Q: What does r²SCAN ΔSCF on r²SCAN+rVV10 geometries give for a surface Mo atom (bonded to H and 10 Mo, and to O of the adsorbate; 0.1 Å above the adsorbate-free surface's top heavy atom) beside reacted MeOH (split into CH3O (on Mo) and H (on Mo)) on clean (110) surface of molybdenum (at a coverage of 0.89/nm²) (remark: other products may be lower)?
A: The binding energy E_b of the molybdenum 3d5/2 level with respect to the Fermi energy after calibration to one experimental line is 227.92 eV, the molybdenum 3d5/2 core-electron binding energy shift (ΔCEBE) from the same level in the substrate is 0.02 eV, the Mo 3d5/2 initial-state shift vs. the substrate line is 0.17 eV and the final-state contribution to the Mo 3d5/2 core-level shift relative to the substrate peak is -0.15 eV.